DFT results

GeSiO4 [Fmmm], at 12 GPa
functional: r²SCAN+rVV10
calculated VBM–CBM gap: 4.89 eV